Computed values

cubic Be3Mn4Si3O12S (P-43n, #218); PET-OMat-S (machine-learned potential) (remark: not the ground state); bulk elastic modulus 110 GPa; vs expt.: bulk modulus 111 GPa (helvite, single crystal, single-crystal compression)
tetragonal CoPd3Ni4 (I4/mmm, #139); GGA-PBEsol; bulk elastic modulus 215 GPa
cubic Pt3Au (Pm-3m, #221); r²SCAN; bulk elastic modulus 240 GPa
monoclinic MgOsO4 (P2/c, #13); MACE-MPA-0 (machine-learned potential); bulk elastic modulus 114 GPa